Computed values

formula & space group & functional & result \\
\hline
As3 K1 Na1 & Fmmm & r2SCAN+rVV10 & mean atoms-in-molecules (AIM) basin volume for K 21.3 Å³; mean atoms-in-molecules (AIM) basin volume for Na 10.6 Å³; mean atoms-in-molecules (AIM) basin volume for As 34.3 Å³ \\
H1 Se2 Te1 & C2/m & r2SCAN+rVV10 & mean atoms-in-molecules (AIM) basin volume for H 7.6 Å³; mean atoms-in-molecules (AIM) basin volume for Te 25.9 Å³; mean atoms-in-molecules (AIM) basin volume for Se 31.9 Å³ \\
Br4 Mg1 Na1 Tl1 & P2$_{1}$/m & r2SCAN+rVV10 & mean atoms-in-molecules (AIM) basin volume for Na 10.5 Å³; mean atoms-in-molecules (AIM) basin volume for Tl 32.3 Å³; mean atoms-in-molecules (AIM) basin volume for Mg 6.2 Å³; mean atoms-in-molecules (AIM) basin volume for Br 42.0 Å³ \\
In1 Mg1 Pd1 Sc1 & F-43m & r²SCAN & mean atoms-in-molecules (AIM) basin volume for Sc 11.8 Å³; mean atoms-in-molecules (AIM) basin volume for Mg 6.2 Å³; mean atoms-in-molecules (AIM) basin volume for Pd 28.8 Å³; mean atoms-in-molecules (AIM) basin volume for In 29.7 Å³ \\
Br6 K1 Na1 Ti1 & P312 & r2SCAN+rVV10 & mean atoms-in-molecules (AIM) basin volume for K 22.1 Å³; mean atoms-in-molecules (AIM) basin volume for Na 9.3 Å³; mean atoms-in-molecules (AIM) basin volume for Ti 9.2 Å³; mean atoms-in-molecules (AIM) basin volume for Br 40.6 Å³ \\
Ca2RhGa2 & C2/m & r²SCAN & mean atoms-in-molecules (AIM) basin volume for Ca 15.2 Å³; mean atoms-in-molecules (AIM) basin volume for Rh 26.3 Å³; mean atoms-in-molecules (AIM) basin volume for Ga 27.1 Å³ \\
As1 C2 Ge1 Hf4 & P-6m2 & r²SCAN & mean atoms-in-molecules (AIM) basin volume for Hf 12.8 Å³; mean atoms-in-molecules (AIM) basin volume for Ge 24.0 Å³; mean atoms-in-molecules (AIM) basin volume for C 14.5 Å³; mean atoms-in-molecules (AIM) basin volume for As 22.3 Å³ \\
MgNb2Co3Sb3 & Cc & r²SCAN & mean atoms-in-molecules (AIM) basin volume for Mg 5.7 Å³; mean atoms-in-molecules (AIM) basin volume for Nb 15.1 Å³; mean atoms-in-molecules (AIM) basin volume for Co 15.4 Å³; mean atoms-in-molecules (AIM) basin volume for Sb 25.0 Å³ \\